orthorhombic Pt₄VMnMo₂ (space group Cmmm), on the lattice of Ta2MnVPt4 | AM05 | density of electronic states g(E) within roughly 0.2 eV on either side of the Fermi level: 0.889 states/eV per atom | spin polarization near the Fermi level: 6.78 % | max. atomic spin moment m$_s$: 3.093 μ_B
CaZr$_2$Ir$_2$ (space group I4/mmm), -1.5% (001) biaxial strain | r²SCAN | density of electronic states g(E) within roughly 0.2 eV on either side of the Fermi level: 0.664 states/eV per atom | strain energy: 5.018 meV atom⁻¹ | average in-plane normal stress (+ tensile, − compressive): -2.554 GPa
Na3CdF6 (space group R3) | PBEsol (remark: doubtful: the average over energy may be far from the value at the Fermi level itself, and can even change the other way) | density of electronic states g(E) within roughly 0.2 eV on either side of the Fermi level: 1.038 states/eV per atom
BaCaMg (space group I4mm) | LDA | density of electronic states g(E) within roughly 0.2 eV on either side of the Fermi level: 1.070 states/eV per atom | mean carrier speed at the Fermi energy: 3.237 10⁵ m/s
Ca$_2$PtAuP$_2$ (space group P-6m2), +4.5% (001) biaxial strain | HISS+SOC | density of electronic states g(E) within roughly 0.2 eV on either side of the Fermi level: 0.148 states/eV per atom | strain energy: 35.31 meV atom⁻¹ | average in-plane normal stress (+ tensile, − compressive): 5.749 GPa
HfZr$_2$VN$_4$ (space group I4/mmm), fixed HfZr$_2$NbN$_4$ cell | r²SCAN | density of electronic states g(E) within roughly 0.2 eV on either side of the Fermi level: 0.279 states/eV per atom | spin polarization near the Fermi level: 4.54 % | max. atomic spin moment m$_s$: 1.977 μ_B
Ag3Al5 (space group P-6m2) | WC (remark: doubtful) | density of electronic states g(E) within roughly 0.2 eV on either side of the Fermi level: 0.341 states/eV per atom
ZrTaC (space group P2$_1$/m) | r²SCAN+SOC | density of electronic states g(E) within roughly 0.2 eV on either side of the Fermi level: 0.677 states/eV per atom
ZrTiSi (space group I4/mmm) | r²SCAN | density of electronic states g(E) within roughly 0.2 eV on either side of the Fermi level: 0.904 states/eV per atom | bare in-plane plasma frequency ω$_p$,ab: 4.023 eV | ρ$_{0λ}$ averaged over transport directions: 10.95 10⁻¹⁶ Ω m² | product of resistivity and electron mean free path in the ab plane: 10.68 10⁻¹⁶ Ω m² | ρ × λ parallel to the c axis: 11.53 10⁻¹⁶ Ω m²
CuAl5 (space group C2/m) | optB86b-vdW | density of electronic states g(E) within roughly 0.2 eV on either side of the Fermi level: 0.394 states/eV per atom
ScPtLi2 (space group P4/mmm), at 10 GPa | r²SCAN | density of electronic states g(E) within roughly 0.2 eV on either side of the Fermi level: 0.512 states/eV per atom | mean carrier speed at the Fermi energy: 4.571 10⁵ m/s
NiAs-type AlP (space group P6$_3$/mmc), at a pressure of 2 GPa | HSE06 | density of electronic states g(E) within roughly 0.2 eV on either side of the Fermi level: 0.099 states/eV per atom
TiWCu (space group P4/nmm), +2.4% (110) biaxial strain | LAK | density of electronic states g(E) within roughly 0.2 eV on either side of the Fermi level: 0.488 states/eV per atom
BaPd$_2$Al$_3$ (space group P6/mmm), fixed BaCu$_2$Al$_3$ cell | SCAN | density of electronic states g(E) within roughly 0.2 eV on either side of the Fermi level: 0.656 states/eV per atom
FeIn (space group Pm-3m) | r²SCAN | density of electronic states g(E) within roughly 0.2 eV on either side of the Fermi level: 1.042 states/eV per atom | mean carrier speed at the Fermi energy: 3.454 10⁵ m/s | spin polarization near the Fermi level: -81.08 % | max. atomic spin moment m$_s$: 2.719 μ_B
W4C2SiGe (space group P-6m2) | PBEsol | density of electronic states g(E) within roughly 0.2 eV on either side of the Fermi level: 0.487 states/eV per atom | polycrystalline shear modulus in the Voigt-Reuss-Hill approximation: 82.11 GPa | polycrystalline Young's modulus (Hill): 222.6 GPa | C$_{11}$: 341.3 GPa | C$_{12}$: 174.9 GPa | C$_{13}$: 235.8 GPa
TiAu$_5$ (space group P-62m), fixed ScAu$_5$ cell | r²SCAN (remark: doubtful: the average over energy may be far from the value at the Fermi level itself, and can even change the other way) | density of electronic states g(E) within roughly 0.2 eV on either side of the Fermi level: 0.692 states/eV per atom
Zr2Fe2Al (space group Immm), +1.5% uniaxial strain along [100] | revTPSS | density of electronic states g(E) within roughly 0.2 eV on either side of the Fermi level: 0.720 states/eV per atom
PtRhAl$_2$ (space group Fm-3m) | r²SCAN | density of electronic states g(E) within roughly 0.2 eV on either side of the Fermi level: 0.609 states/eV per atom | mean carrier speed at the Fermi energy: 5.100 10⁵ m/s
Co$_2$HfSi$_2$ (space group I4/mmm), +0.75% (100) biaxial strain | r²SCAN+rVV10 | density of electronic states g(E) within roughly 0.2 eV on either side of the Fermi level: 0.417 states/eV per atom | strain energy: 1.721 meV atom⁻¹ | average in-plane normal stress (+ tensile, − compressive): 2.839 GPa
FeSi-type ReSi | LDA | density of electronic states g(E) within roughly 0.2 eV on either side of the Fermi level: 0.635 states/eV per atom
AgAl$_7$ (space group P4/mmm) | HSEsol (remark: doubtful) | density of electronic states g(E) within roughly 0.2 eV on either side of the Fermi level: 0.307 states/eV per atom
Cu$_2$MnGeSe$_3$Te (space group Cm) | optB86b-vdW | density of electronic states g(E) within roughly 0.2 eV on either side of the Fermi level: 0.144 states/eV per atom | spin polarization near the Fermi level: 0.32 % | max. atomic spin moment m$_s$: 4.117 μ_B
Ag$_2$CdPbO$_4$ (space group I-42m) | PBEsol | density of electronic states g(E) within roughly 0.2 eV on either side of the Fermi level: 0.328 states/eV per atom